Q: What does r2SCAN+rVV10 give for InCl3 over Ru(0001) partly covered by a (2×2) O adlayer of one-quarter monolayer in hcp threefold hollows (molecular adsorption, coverage 0.99 nm⁻²) (remark: partly dissociated, with a bond stretched by over 18%; at best metastable, as a reacted form is lower in r2SCAN+rVV10)?
A: The shortest bond from adsorbate In to surface Ru is 2.69 Å, the shortest bond from adsorbate Cl to surface Ru is 2.39 Å and the largest change in In-Cl bond length on adsorption is 0.501 Å.